| crystal | symmetry | functional | Raman scattering efficiency of the strongest peak above 50 cm⁻¹ [10⁻⁹ per cm and steradian] | combined scattering efficiency of all Raman peaks above 50 cm⁻¹ (longitudinal optical phonons omitted) [10⁻⁹ per cm and steradian] | integrated intensity of the strongest Raman mode normalized to the total spectral area [%] | frequency of the highest optical mode at q = 0 neglecting LO–TO splitting [cm⁻¹] |
|---|---|---|---|---|---|---|
| tetragonal Sn2Cs3Sb2Br | No. 108 | r²SCAN+rVV10 | 18991.4 | 48288.6 | 39 | 215 |